First-principles data

[GGA-PBEsol] CaNi₂Ga₂ (Fmmm): cell parameter a = 5.733 Å, lattice constant b = 5.740 Å, c = 9.833 Å, ρ_calc = 6.095 g cm⁻³, average nearest-neighbour interatomic distance = 2.508 Å, avg. distance from Ga to its 4 NNs = 2.410 Å
[r²SCAN] NaAg₂TlSe₂ (P3̄m1), Br dopant on a Se site (BrSe), substituted fraction x = 1/18: cell parameter a = 4.517 Å, c = 8.356 Å, ⟨dNN⟩ (dopant site, 3-fold coordination) = 2.866 Å, atomic volume change ΔΩ/Ω0 = 0.746 %
[HSE] Na₂LaO₆I (R3̄): cell parameter a = 5.816 Å, c = 14.12 Å
[r²SCAN] Ta₂V₂C₃ (P1̄), Hf dopant on a Ta site (Hf_Ta), substituted fraction x = 1/10: cell parameter a = 3.071 Å, lattice constant b = 5.206 Å, c = 5.399 Å, ⟨dNN⟩ (dopant site, 5-fold coordination) = 2.248 Å, atomic volume change ΔΩ/Ω0 = 0.625 %
[r²SCAN] Ba2FeGe2O7 (P-421m), Bi substituting for Ge, 1 in 8: cell parameter a = 8.466 Å, c = 5.594 Å, ⟨dNN⟩ (dopant site, 4-fold coordination) = 2.191 Å, atomic volume change ΔΩ/Ω0 = 0.979 %
[r²SCAN] HfPtSi (Pnma), Zr substituting for Hf, 1 in 8: cell parameter a = 6.579 Å, lattice constant b = 3.884 Å, c = 7.533 Å, ⟨dNN⟩ (dopant site, 15-fold coordination) = 3.043 Å, atomic volume change ΔΩ/Ω0 = 0.278 %
[r²SCAN] MgY₂N (P6₃/mmc): cell parameter a = 3.492 Å, c = 16.80 Å
[r²SCAN] SiGe (P3m1), As dopant on a Ge site (AsGe) (site 1 of 3), substituted fraction x = 1/12: cell parameter a = 3.931 Å, c = 9.562 Å, ⟨dNN⟩ (dopant site, 4-fold coordination) = 2.467 Å, atomic volume change ΔΩ/Ω0 = -0.059 %
[r²SCAN] Ta4NbW5 (P4/mmm): cell parameter a = 3.226 Å, c = 16.13 Å, ρ_calc = 17.18 g cm⁻³, average nearest-neighbour interatomic distance = 2.793 Å, min. internuclear distance = 2.792 Å
[r²SCAN] H2CuFe2As2O10 (P-1) (remark: not the ground state): cell parameter a = 5.144 Å, lattice constant b = 5.285 Å, c = 7.551 Å
[r²SCAN] Sr₂AgGa₄Ge₃ (C222): cell parameter a = 6.460 Å, lattice constant b = 6.547 Å, c = 10.28 Å
[GGA-PBEsol] MoPt2-type WPt₂, Al dopant on a Pt site (AlPt), substituted fraction x = 1/18: cell parameter a = 2.749 Å, lattice constant b = 3.960 Å, c = 8.249 Å, ⟨dNN⟩ (dopant site, 12-fold coordination) = 2.762 Å, atomic volume change ΔΩ/Ω0 = 0.010 %